Crystal & Symmetry & System & Theory & Result \\
\hline
Zr$_5$Ge & No. 189 & - & MACE-MPA-0 (machine-learned potential) & shear modulus (Hill average) 19.26 GPa; Young's modulus (Hill average) 54.50 GPa; elastic constant C11 121.5 GPa; elastic constant C12 111.5 GPa; elastic constant C13 80.47 GPa; elastic constant C33 176.1 GPa \\
TlSbF$_6$ & No. 166 & starting from the R$\bar{3}$m structure & GGA-PBEsol & shear modulus (Hill average) 7.11 GPa; Young's modulus (Hill average) 19.01 GPa; elastic constant C11 32.55 GPa; elastic constant C12 17.03 GPa; elastic constant C13 10.36 GPa \\
Ag$_2$Mn$_2$TiSe$_6$ & No. 162 & - & MACE-MPA-0 (machine-learned potential) & shear modulus (Hill average) 8.01 GPa; Young's modulus (Hill average) 22.88 GPa; elastic constant C11 75.54 GPa; elastic constant C12 46.77 GPa; elastic constant C13 46.17 GPa; elastic constant C33 56.28 GPa \\
Ba$_2$SrPbTe$_4$ & No. 10 & - & PET-OMat-S (machine-learned potential) & shear modulus (Hill average) 17.33 GPa; Young's modulus (Hill average) 43.83 GPa; Poisson's ratio (Hill average) 0.264; longitudinal speed of sound in a polycrystal 3.131 km/s; transverse speed of sound in a polycrystal 1.772 km/s; elastic Debye temperature 170.7 K \\
C24H15BiF6O8S8 & P-1 & - & SevenNet-l3i5+D3(BJ) (machine-learned potential) & shear modulus (Hill average) 4.33 GPa; Young's modulus (Hill average) 11.72 GPa; Poisson's ratio (Hill average) 0.353 \\
Ba$_2$MgSe$_2$F$_2$ & No. 115 & keeping the Ba$_2$CdSe$_2$F$_2$ lattice & r²SCAN & shear modulus (Hill average) 24.40 GPa; Young's modulus (Hill average) 61.91 GPa; elastic constant C11 89.56 GPa; elastic constant C12 16.97 GPa; elastic constant C13 33.11 GPa \\
PbCd$_2$ZnSe$_4$ & No. 1 & - & PET-OMat-S (machine-learned potential) & shear modulus (Hill average) 12.41 GPa; Young's modulus (Hill average) 33.02 GPa; highest zone-centre vibration of the computed cell 204.4 cm⁻¹; energy relative to the Pm order with 62% unlike pairs -1.337 meV/atom; Poisson's ratio (Hill average) 0.330; longitudinal speed of sound in a polycrystal 2.844 km/s \\
elpasolite Cs$_2$NaInF$_6$ & - & - & MACE-MPA-0 (machine-learned potential) & shear modulus (Hill average) 17.60 GPa; Young's modulus (Hill average) 44.55 GPa; elastic constant C11 50.37 GPa; elastic constant C12 22.39 GPa; elastic constant C44 20.52 GPa; Poisson's ratio (Hill average) 0.266 \\
Nb3Mo5 & P4/mmm & - & PET-OMAD-S (machine-learned potential) & shear modulus (Hill average) 76.24 GPa; Young's modulus (Hill average) 204.9 GPa; elastic constant C11 366.7 GPa; elastic constant C12 145.6 GPa; elastic constant C13 145.3 GPa; elastic constant C33 357.5 GPa \\
ordered Mg$_{0.4}$Cd$_{0.6}$Te & No. 119 & - & CHGNet 0.3.0 (machine-learned potential) & shear modulus (Hill average) 3.60 GPa; Young's modulus (Hill average) 10.45 GPa; elastic constant C11 42.31 GPa; elastic constant C12 32.48 GPa; elastic constant C13 35.07 GPa; elastic constant C33 40.54 GPa \\
In$_2$Ga$_2$AsSb$_3$ & No. 166 & keeping the In$_2$Ga$_2$PSb$_3$ lattice & SevenNet-0 (machine-learned potential) & shear modulus (Hill average) 12.26 GPa; Young's modulus (Hill average) 34.20 GPa; elastic constant C11 70.84 GPa; elastic constant C12 43.32 GPa; elastic constant C13 47.02 GPa; elastic constant C33 69.06 GPa \\
FeCo$_3$B$_2$ & No. 42 & - & PET-OMat-S (machine-learned potential) & shear modulus (Hill average) 119.4 GPa; Young's modulus (Hill average) 309.1 GPa; Poisson's ratio (Hill average) 0.294; longitudinal speed of sound in a polycrystal 7.137 km/s; transverse speed of sound in a polycrystal 3.855 km/s; elastic Debye temperature 621.5 K \\
In4GeBi2Te & I-42m & - & r²SCAN & shear modulus (Hill average) 18.36 GPa; Young's modulus (Hill average) 47.61 GPa; elastic constant C11 54.81 GPa; elastic constant C12 31.08 GPa; elastic constant C13 30.65 GPa; elastic constant C33 56.63 GPa \\
LaNiNb2O7Cl & P4/mmm & - & PET-OMat-S (machine-learned potential) & shear modulus (Hill average) 48.55 GPa; Young's modulus (Hill average) 130.2 GPa; elastic constant C11 237.7 GPa; elastic constant C12 34.65 GPa; elastic constant C13 112.7 GPa; elastic constant C33 266.4 GPa \\
MnIr$_3$Al$_2$ & No. 164 & - & PET-OMat-S (machine-learned potential) & shear modulus (Hill average) 108.7 GPa; Young's modulus (Hill average) 280.2 GPa; elastic constant C11 379.6 GPa; elastic constant C12 153.1 GPa; elastic constant C13 132.5 GPa; elastic constant C33 401.6 GPa \\
PtNi$_5$ & No. 189 & - & EAM (force field) & shear modulus (Hill average) 71.34 GPa; Young's modulus (Hill average) 190.5 GPa; elastic constant C11 313.0 GPa; elastic constant C12 170.9 GPa; elastic constant C13 118.4 GPa; elastic constant C33 297.1 GPa \\